monoclinic P21/c Hf<sub>0.5</sub>Zr<sub>0.5</sub>O<sub>2</sub> with 3.12% cation-site Mg doping and 1.56% of O sites vacant for charge compensation, coherent with the (111) plane of the polar phase at +2% biaxial strain, in its own most stable orientation, one SQS supercell (Zr<sub>16</sub>Hf<sub>15</sub>MgO<sub>63</sub>) by r2SCAN+rVV10 -> effective coordination number (ECN) of Mg 5.7, average bond distance of Mg to its bonded neighbors 2.115 Å, effective coordination number (ECN) of Hf 6.7, average bond distance of Hf to its bonded neighbors 2.124 Å, effective coordination number (ECN) of Zr 6.6, average bond distance of Zr to its bonded neighbors 2.136 Å
vacancy-compensated Mg-doped HfO<sub>2</sub> in the antipolar Pbca structure, 3.12% Mg on cation sites, 1.56% V_O on O sites, coherent with the (001) plane of the polar phase at -2% biaxial strain, in its own most stable orientation, one SQS supercell (Hf<sub>31</sub>MgO<sub>63</sub>) by r2SCAN+rVV10 -> effective coordination number (ECN) of Mg 5.8, average bond distance of Mg to its bonded neighbors 2.127 Å, effective coordination number (ECN) of Hf 6.7, average bond distance of Hf to its bonded neighbors 2.129 Å, effective coordination number (ECN) of O 3.4, average bond distance of O to its bonded neighbors 2.127 Å